DFT results

Mo3Ni2N [P4132] | HSE (remark: doubtful: the average over energy may be far from the value at the Fermi level itself, and can even change the other way) | density of states within about 0.4 eV of the Fermi energy 0.419 states/eV per atom
NiRh2Ti [P4/mmm], neutral Ni_Ti defect, calculated in a cell of 32 atoms | r2SCAN+rVV10 | density of states within about 0.4 eV of the Fermi energy 0.913 states/eV per atom | spin polarization ratio near the Fermi energy -2.68 % | net magnetic moment of the simulation cell (spin only) 7.646 Bohr magnetons | largest single-site spin moment (m_max) 1.039 Bohr magnetons
YAgAl [P3m1] | HSE | density of states within about 0.4 eV of the Fermi energy 0.389 states/eV per atom
Ga3Ti7Hf3Sb3 [P-62m], neutral V_Sb defect, calculated in a cell of 32 atoms | HSE | density of states within about 0.4 eV of the Fermi energy 0.570 states/eV per atom
GaCu2LaGe [I4mm], Sn_Ga defect, 1/5 substitution | DFT-LDA | density of states within about 0.4 eV of the Fermi energy 0.360 states/eV per atom
IrMg6 [Cmcm] | r²SCAN | density of states within about 0.4 eV of the Fermi energy 0.422 states/eV per atom
Mo3WNb2 [Cmmm], neutral Nb_W defect, calculated in a cell of 36 atoms | HSE | density of states within about 0.4 eV of the Fermi energy 0.461 states/eV per atom
Ba2Ga3Al4Ge [P-4m2] | r2SCAN+SOC | density of states within about 0.4 eV of the Fermi energy 0.239 states/eV per atom
beta1-Cu3Al [Fm-3m] | GGA-PBEsol | density of states within about 0.4 eV of the Fermi energy 0.268 states/eV per atom
AuSr6N [C2/m], S_N defect, 1/4 substitution | GGA-PBEsol | density of states within about 0.4 eV of the Fermi energy 0.803 states/eV per atom
InMg7 [C2/m] | HSE03 | density of states within about 0.4 eV of the Fermi energy 0.381 states/eV per atom
Ti4AuInC2 [P-6m2], Pb substituting for In, 1 in 4 | HSE | density of states within about 0.4 eV of the Fermi energy 0.432 states/eV per atom
Cu3SiTe4 [I-42m] | mBEEF | density of states within about 0.4 eV of the Fermi energy 0.447 states/eV per atom
Ba2PtGa [R3m], neutral Pt vacancy, 28-atom cell | HSE | density of states within about 0.4 eV of the Fermi energy 0.781 states/eV per atom
Cu10Sn5Te14I [P1] | BEEF-vdW (remark: doubtful: the average over energy may be far from the value at the Fermi level itself, and can even change the other way) | density of states within about 0.4 eV of the Fermi energy 0.280 states/eV per atom
Pd3RhAs8 [R-3] | r2SCAN+D3(BJ)-ATM+SOC | density of states within about 0.4 eV of the Fermi energy 0.303 states/eV per atom
PtIr5Mo2 [Amm2], W_Mo defect (site 2 of 2), 1/8 substitution | GAM | density of states within about 0.4 eV of the Fermi energy 0.789 states/eV per atom
Sn6Ru17FeSc12 [P-31m] | r²SCAN | density of states within about 0.4 eV of the Fermi energy 0.633 states/eV per atom | spin polarization ratio near the Fermi energy -2.44 % | largest single-site spin moment (m_max) 2.835 Bohr magnetons
Cu2RhSe4 [P2/m] | HISS | density of states within about 0.4 eV of the Fermi energy 0.330 states/eV per atom
AlTi3O [Cmcm], neutral V_Al defect, calculated in a cell of 30 atoms | GGA-PBEsol (remark: doubtful: the average over energy may be far from the value at the Fermi level itself, and can even change the other way) | density of states within about 0.4 eV of the Fermi energy 0.682 states/eV per atom
MoTa3S7Se [R3m], neutral V_S defect (site 4 of 7), calculated in a cell of 36 atoms | HSE06+D3(BJ) | density of states within about 0.4 eV of the Fermi energy 0.358 states/eV per atom
Ni8Y3Ca [Cm] | HSE | density of states within about 0.4 eV of the Fermi energy 0.499 states/eV per atom
InLa4Te3 [I4/mmm], Ga_In defect, 1/4 substitution | HSE | density of states within about 0.4 eV of the Fermi energy 0.334 states/eV per atom
Sc5ZrP6 [C2/m] | r2SCAN+SOC (remark: doubtful) | density of states within about 0.4 eV of the Fermi energy 0.197 states/eV per atom